DFT results

NH2O⁻-induced Si–C bond scission in Si(OSiH3)3–CH3 (low-k OSG cluster model) in aqueous solution, 3 further explicit waters, etchant at 1 mol/L, associative path by ωB97M-V/C-PCM//B3LYP-D4 (remark: this method missed its lab check; the change with temperature is unreliable; B3LYP-D4 and ωB97M-V disagree, so the saddle may be misplaced) => log10 of the Eyring rate constant per bond (s⁻¹) at 80 °C and 1 M etchant -7.1